DFT-LDA gives CSi₁₁ (P3m1, trigonal) a density of states within about 0.4 eV of the Fermi level of 0.074 states/eV per atom. DFT-LDA gives MnAl₂Pd₉ (P3̄m1, trigonal) a density of states within about 0.4 eV of the Fermi level of 0.814 states/eV per atom, a spin polarisation near the Fermi level of 8.93 % and a largest spin moment on one atom of 3.702 μB. rMS-RPBEl gives Co₂ZnGe (Cmmm, orthorhombic) a density of states within about 0.4 eV of the Fermi level of 0.602 states/eV per atom. LDA (VWN) predicts that MoFe₄ (Fmmm, orthorhombic) has a density of states within about 0.4 eV of the Fermi level of 0.901 states/eV per atom, a spin polarisation near the Fermi level of 10.88 % and a largest spin moment on one atom of 2.454 μB. HSEsol gives Y₆AgAu₃In₂ (I4mm, tetragonal) a density of states within about 0.4 eV of the Fermi level of 0.478 states/eV per atom and an energy of mixing from Y3Ag2In and Y3Au2In in the P4/mmm structure of -3.333 meV/atom. BLYP predicts that YRh (P2₁/m, monoclinic) has a density of states within about 0.4 eV of the Fermi level of 0.436 states/eV per atom. HSEsol+SOC gives La₃FeBi (R3m, rhombohedral) a density of states within about 0.4 eV of the Fermi level of 0.614 states/eV per atom. DFT (r2SCAN) predicts that NbMo₅ (P2/m, monoclinic) has a density of states within about 0.4 eV of the Fermi level of 0.518 states/eV per atom. HISS predicts that GeSn₂ (P3m1, trigonal) has a density of states within about 0.4 eV of the Fermi level of 0.053 states/eV per atom. DFT-LDA gives Nb₂WB₆ (R3̄m, rhombohedral) a density of states within about 0.4 eV of the Fermi level of 0.390 states/eV per atom. SG4 gives Ti₂AlN (C2/m, monoclinic) a density of states within about 0.4 eV of the Fermi level of 0.496 states/eV per atom. DFT (r2SCAN) gives LaLuScAu₃ (I4/mmm, tetragonal) a density of states within about 0.4 eV of the Fermi level of 0.720 states/eV per atom. DFT (PBEsol) gives ZrTiVN₃ (P312, trigonal) a density of states within about 0.4 eV of the Fermi level of 0.460 states/eV per atom, a spin polarisation near the Fermi level of 11.65 %, a shear modulus (Hill average) of 160.6 GPa, a Young's modulus (Hill average) of 401.3 GPa, an elastic constant C11 of 451.9 GPa and an elastic constant C12 of 117.8 GPa. DFT (PBEsol) gives ZrAuGaSn (P-1) a density of states within about 0.4 eV of the Fermi level of 0.438 states/eV per atom. rVV10 gives HfZr₂Ti₃Nb₃Ga₃ (Cmm2, orthorhombic) a density of states within about 0.4 eV of the Fermi level of 1.085 states/eV per atom. r2SCAN+rVV10 gives Zr₆Cr₃NiIr₂ (Cmmm, orthorhombic) a density of states within about 0.4 eV of the Fermi level of 0.699 states/eV per atom, a spin polarisation near the Fermi level of -38.12 % and a largest spin moment on one atom of 2.116 μB. rVV10 predicts that InSbTe3 (Cm) has a density of states within about 0.4 eV of the Fermi level of 0.291 states/eV per atom. DFT (PBEsol) predicts that PtPd₃Mn₄ (I4/mmm, tetragonal) (-1.2% uniaxial strain along [100]) has a density of states within about 0.4 eV of the Fermi level of 0.565 states/eV per atom, a highest zone-centre vibration of the computed cell of 250.8 cm⁻¹, a largest spin moment on one atom of 3.638 μB, an energy relative to the unstrained cell of 0.940 meV/atom and a uniaxial stress, positive in tension of -1.782 GPa. optB86b-vdW predicts that NbS (Cmcm, orthorhombic) has a density of states within about 0.4 eV of the Fermi level of 0.636 states/eV per atom. hybrid DFT (HSE06) gives Ti₂GeSi₃ (P4/nmm, tetragonal) a density of states within about 0.4 eV of the Fermi level of 0.567 states/eV per atom. DFT (PBEsol) predicts that Ti₂NiAl₉ (P1̄, triclinic) has a density of states within about 0.4 eV of the Fermi level of 0.478 states/eV per atom, a shear modulus (Hill average) of 49.86 GPa, a Young's modulus (Hill average) of 128.7 GPa, a highest zone-centre vibration of the computed cell of 411.0 cm⁻¹, a Poisson's ratio (Hill average) of 0.291 and a longitudinal speed of sound in a polycrystal of 6.856 km/s. hybrid DFT (HSE06) gives Hf₃NbPd₈ (C2/m, monoclinic) (on the lattice of NbV3Pd8) a density of states within about 0.4 eV of the Fermi level of 0.418 states/eV per atom. HISS gives Sc₃Ni₆Zn₂In (Immm, orthorhombic) a density of states within about 0.4 eV of the Fermi level of 0.459 states/eV per atom and an energy of mixing from ScNi2In and ScNi2Zn in the Fm-3m structure of 8.986 meV/atom. DFT (r2SCAN) gives Ba₃Sn₂S₇ (I4/mmm, tetragonal) a density of states within about 0.4 eV of the Fermi level of 0.319 states/eV per atom. DFT (PBEsol) predicts that YAgGa₂Al (F222, orthorhombic) has a density of states within about 0.4 eV of the Fermi level of 0.230 states/eV per atom. LAK predicts that La3Sn (Pm-3m) has a density of states within about 0.4 eV of the Fermi level of 1.106 states/eV per atom. As measured, FePt (CuAuI type, P4/mmm) has an ordered moment of 2.8 μB (for Fe, 300 K, atomically ordered). DFT (r2SCAN) gives FePt (Pmma, orthorhombic) a density of states within about 0.4 eV of the Fermi level of 0.709 states/eV per atom and a largest spin moment on one atom of 3.254 μB. PBEsol+SOC predicts that PdPtNi₈ (P4/m, tetragonal) has a density of states within about 0.4 eV of the Fermi level of 1.518 states/eV per atom, a largest spin moment on one atom of 0.662 μB and a largest orbital moment on one atom, in size of 0.105 μB. hybrid DFT (HSE06) gives VO3 (R-3m) a density of states within about 0.4 eV of the Fermi level of 0.261 states/eV per atom, a spin polarisation near the Fermi level of -100 % and a largest spin moment on one atom of 0.494 μB. DFT (r2SCAN) gives Lu₆In₃PN₂ (C2/m, monoclinic) a density of states within about 0.4 eV of the Fermi level of 0.355 states/eV per atom. optB86b-vdW predicts that ZrTi₃N₂ (Imma, orthorhombic) (at 8 GPa) has a density of states within about 0.4 eV of the Fermi level of 0.532 states/eV per atom. AM05 gives Cd5HgS4Se2 (P-3m1) (remark: doubtful) a density of states within about 0.4 eV of the Fermi level of 0.276 states/eV per atom.